Computed values

compound & symmetry & case & theory & remark & result \\
\hline
NH$_{2}$(ads) on TiN(100) with N/Ti termination & - & - & rev-vdW-DF2 & - & shortest bond from adsorbate N to surface Ti 1.95 Å; N-H bond length within the adsorbate 1.02 Å \\
gas-phase reaction SiH2(NMe2)2 → SiH3(NMe2) + MeN=CH2 & - & - & PBE0-D3(BJ) & not checked against measurements & reaction enthalpy at 298 K 171.0 kJ/mol; reaction entropy at 298 K and 1 bar 175 J/(mol K) \\
Li–B pair (neutral atoms, isolated) & - & ΔE = E$_{pair}$ − ΣE_atom, lowest electronic state identified & scalar-relativistic CCSD(T) & not checked against measurements & interaction energy (1.2 Å apart) 3.736 eV; interaction energy (1.3 Å apart) 2.251 eV; interaction energy (1.4 Å apart) 1.162 eV; interaction energy (1.5 Å apart) 0.392 eV; interaction energy (1.6 Å apart) -0.131 eV; interaction energy (1.8 Å apart) -0.806 eV \\
gas-phase silylation WH2Cp2 + SiH4 → WH2(SiH3)Cp + CpH & - & - & PW6B95-D3(BJ)//ωB97X-D3(BJ) & not checked against measurements; strong spin-orbit coupling is left out & transition-state enthalpy at 298 K (relative to the separated reactants, singlet path, step 2 of 2) 155.7 kJ/mol \\
[Ru(C$_{7}$H$_{6}$N$_{2}$)(H$_{2}$O)$_{5}$]3+ cation in aqueous media & - & octahedral, doublet, ligand bound by 1 ring N, protonated at ring N; ligand, in any protonation state: benzimidazole & ωB97M-V/SMD//B3LYP-D4 with no outer waters & - & Wiberg bond order from Ru to the ligand's ring N 0.58; lowest Wiberg bond order from Ru to water 0.32; highest Wiberg bond order from Ru to water 0.39 \\
nitrogen substituting for oxygen in amorphous indium zinc oxide with In:Zn = 1:1 & - & on a host O site, original nearest neighbours Zn (1.87 Å), Zn (1.95 Å) and In (2.03 Å) & DD-PBE0 & a learned potential made the glass; not checked against measurements, and a related check on crystals missed; one site in one model & transition level below conduction band (+1/-1) 0.70 eV; transition level above valence band (+1/-1) 2.03 eV \\
HfCp2Cl2 adsorbed on amorphous Al2O3 with 7.2 OH per nm² & - & molecular adsorption, coverage 0.90 nm⁻² & ωB97M-V//r2SCAN+rVV10 & not checked against measurements; one small patch, and a learned potential made the glass; the surface is metastable, as it has a lower form & adsorption energy (negative if bound) -1.53 eV \\
V$_{2}$AlC & P6$_{3}$/mmc, no. 194 & Cu diffusing by the vacancy mechanism, substitutional on the Al site, paired with V_Al & PBEsol on r2SCAN geometries & the same calculation in r2SCAN missed its lab check & activation energy of diffusion at a fixed vacancy concentration 0.94 eV \\
α-quartz SiO$_{2}$ & P3$_{2}$21, no. 154 & Te on the O site, μ$_{tot}$(q = +2) = 2 μB, μ$_{tot}$(q = +1) = 1 μB, q = +1 in a metastable atomic configuration & HSE06 & such barriers missed their lab check, and real ones can be far lower & classical capture barrier from the configuration-coordinate curves (hole capture at charge +1) 0.31 eV; Marcus capture barrier (hole capture at charge +1) 0.36 eV \\
Sc,H-codoped t-HfO$_{2}$ (P42/nmc) with 3.12% Sc on the cation sublattice and 1.56% H on the anion sublattice & - & zero pressure, one Hf$_{31}$ScO$_{63}$H SQS & HSE06 & not checked against measurements & mean optical permittivity 4.47 \\
NiSi & Pnma & interstitial W & PBEsol on r2SCAN geometries & not checked against measurements; it pushes an atom of Ni off its site & solution energy (against bulk W) 2.73 eV \\
Zr on free-standing graphene with a 21.8° tilt GB (5-7 defects) & - & at the saddle point for penetration through the sheet & r2SCAN+rVV10 & the spin state depends on the k-mesh & Hirshfeld moment of Zr 0.04 μB; net spin moment 1.05 μB \\
AlEt3 adsorbed on bare CoSi2(111), ending in a Si-Co-Si trilayer & - & coverage 0.91 per nm², intact & r2SCAN+rVV10 & not checked against measurements; counts from the monomer, though the vapour can be largely dimers; at best metastable, as a reacted form is lower in r2SCAN+rVV10 & adsorption energy (negative if bound) -1.02 eV \\
amorphous Ga-Zn-O with Ga:Zn = 1:5 & - & O atom (bonded to 1 Ga and 2 Zn; 2.95 Å from the defect) at interstitial H (charge -1; as H on metal; nearest metals Zn at 1.6 Å, Zn at 1.8 Å, Zn at 1.9 Å, Zn at 3.3 Å and Zn at 3.4 Å) & HSE06 on r2SCAN geometries & such values missed their lab check; a learned potential made the glass; usually not the lowest form at this charge & quadrupole coupling C_Q of ¹⁷O 5.25 MHz \\
ZnH(CH$_{3}$)···BH$_{2}$CH$_{3}$ product complex formed by gas-phase ligand exchange between Zn(CH$_{3}$)$_{2}$ and BH$_{3}$ & - & singlet spin state & r2SCAN-D4//ωB97X-D3(BJ) & not checked against measurements & enthalpy at 298 K relative to the separated reactants -144.8 kJ/mol \\
c-In$_{2}$O$_{3}$ & - & interstitial Ti atom & HSE06 & a lower state may be missing; this method missed its lab check on levels & emission width at 300 K (hole capture at charge +3) 0.71 eV \\